Calculated properties

Task: estimate the DFT (PBEsol) result for a neutral La vacancy defect (VLa) (12-fold site) in orthorhombic Al2La2Ge [Cmcm, No. 63] (30-atom host supercell).
Answer: density of states within about 0.4 eV of the Fermi energy 0.672 states/eV per atom

Task: estimate the DFT (r2SCAN) result for a substitutional Pd impurity at the Ag site (PdAg) (7-fold site) in monoclinic Ag3FeF7 [Cm, No. 8] (1/9 substitution).
Answer: cell parameter a 7.952 angstrom, unit cell dimension b 7.113 angstrom, c 6.311 angstrom, mean dopant-site bond length (CN = 7) 2.370 angstrom and relative change in volume per atom 0.808 %

Task: estimate the DFT-LDA result for a neutral He interstitial in MgRh4Al3 [P4/mmm] (32-atom cell, from the pure elements) (remark: doubtful: it includes the strain energy of another functional's geometry).
Answer: ΔEf 4.49 eV

Task: estimate the r²SCAN+rVV10 result for a substitutional Hf impurity at the Zr site (HfZr) (14-fold site) in tetragonal Pt5Zr3 [P4/mmm, No. 123] (1/12 substitution).
Answer: density of states within about 0.4 eV of the Fermi energy 0.423 states/eV per atom

Task: estimate the WC result for the (010) monoclinic TlSrO2Br surface [P21/m, No. 11] (8.7 Å slab).
Answer: electron affinity (EA) 3.23 eV

Q: What does HSEsol give for a (110) slab of TcSrO3 (approximately 10 Å thick, indexed in the ordered unit cell, with Se on the outermost O sites)?
A: The calculated lowest direct band-gap energy E_dir is 1.234 eV.

Q: What does hybrid DFT (HSE06) give for the (11-20) hexagonal BaLiP surface [P63/mmc, No. 194] (9.0 Å slab)?
A: The calculated lowest direct band-gap energy E_dir is 1.406 eV.

Task: estimate the SevenNet-0 (machine-learned potential) result for monoclinic In4Ba4As3P [Pm, No. 6].
Answer: shear modulus (VRH average) 11.62 GPa, Hill Young's modulus EH 30.74 GPa, highest phonon frequency at q = 0 for the cell used in the calculation 182.8 cm^-1, ΔH_mix relative to BaInP (Pnma) and BaInAs (Pnma) 1.123 meV/atom, Poisson's ratio νH in the Hill approximation 0.323 and longitudinal sound velocity vl (polycrystalline) 2.893 km/s

Q: What does DFT (PBEsol) give for a neutral Si-on-Ge antisite defect (SiGe) (site 5 of 6) in monoclinic Ge6Si5C [Pm, No. 6] (72-atom host supercell)?
A: The density of states within about 0.4 eV of the Fermi energy is 0.084 states/eV per atom.

Task: estimate the hybrid DFT (HSE06) result for Rb2MnHgCl6 [R-3] (remark: not the ground state).
Answer: largest on-site spin moment 4.610 μB

Q: What does DFT (r2SCAN) give for a neutral native Ag interstitial (Ag_i) in monoclinic silver bismuth tungstate (AgBiW2O8) [C2/m, No. 12] (24-atom host supercell)?
A: The maximum atomic displacement in the host lattice is 0.693 angstrom.

Task: estimate the DFT (r2SCAN) result for the (001) surface of Nb4O5 [P42/nmc] (7.2 Å film).
Answer: mean nearest-neighbour (NN) spacing 2.045 angstrom, slab thickness between the outermost nuclei 6.204 angstrom and minimum distance between any two atoms 1.997 angstrom

Q: What does HSE06+D3(BJ) give for an isolated sheet of orthorhombic VSe5 [Cmcm, No. 63] (2 layers thick)?
A: The net magnetic moment μ is 0.17 Bohr magnetons per atom.

Q: What does DFT (PBEsol) give for cubic NiFe4Hf [F-43m, No. 216]?
A: The density of states within about 0.4 eV of the Fermi energy is 1.117 states/eV per atom, the spin polarisation near the Fermi level is -27.10 %, the shear modulus (VRH average) is 98.48 GPa, the Hill Young's modulus EH is 252.1 GPa, the elastic tensor component C11 is 294.4 GPa and the elastic tensor component C12 is 138.9 GPa.

Q: What does DFT (PBEsol) give for a substitutional S impurity at the O site (SO) (site 2 of 4) in tetragonal Ta2ZrBa3O9 [P4/mmm, No. 123] (1/18 substitution)?
A: The density of states within about 0.4 eV of the Fermi energy is 0.189 states/eV per atom.

Task: estimate the hybrid DFT (HSE06) result for a neutral Ta vacancy defect (VTa) (next to 5 Si, 4 Ta and 6 Ti) in orthorhombic Ta5Ti5Si6 [Amm2, No. 38] (32-atom host supercell).
Answer: density of states within about 0.4 eV of the Fermi energy 0.483 states/eV per atom